Computed values

- OH adsorbed on amorphous Si2N2O with 1.7 NH2, 3.4 OH and 3.4 NH per nm², associative (non-dissociative) adsorption at 0.85 nm⁻²: RPBE-D3//r²SCAN+rVV10 (remark: not checked against measurements; one small patch, and a learned potential made the glass; the surface is metastable, as it has a lower form; a bond of the surface opens) E_ad (negative values indicate attraction to the surface) -2.22 eV